Calculated properties

formula; case; theory; remark; result
elementary step BH3* + Cl* ⟶ BH2* + HCl* on Cl-precovered Ir(111) at 7.8 Cl per nm²; slab area 1.03 × 10⁻¹⁴ cm² per cell; harmonic transition-state theory on RPBE//rev-vdW-DF2; "the layer rearranges into a higher form than its reference, and a lower one may exist; the search may have missed a lower arrangement of the layer; further bonds break past the saddle"; "log10 of the forward rate constant in s⁻¹ (200 °C, per site at unit coverages) 3.7; log10 of the forward rate constant in s⁻¹ (300 °C, per site at unit coverages) 5.4; log10 of the forward rate constant in s⁻¹ (400 °C, per site at unit coverages) 6.5"
one additional C atom incorporated in an amorphous Ta36Si14N50 matrix; one model cell, saddle point controlling the easiest unbounded migration path, neighbouring Si (1.84 Å) and Ta (2.03, 2.11, 2.37 Å), no ZPE; r²SCAN; "not checked against measurements; a most stable site has a host atom moved to another place, and a lower one may have been missed; for H in metallic glasses such barriers are mostly above the measured ones; a learned potential made the glass"; activation energy of diffusion 3.15 eV